Calculated properties

DFT (PBEsol) predicts that magnesium zinc oxide (MgZn2O3) (Cm, No. 8) has a shortest Zn–X distance (X in the first shell) of 1.966 angstrom and a distance from zinc to the furthest atom in its first coordination sphere of 1.989 angstrom.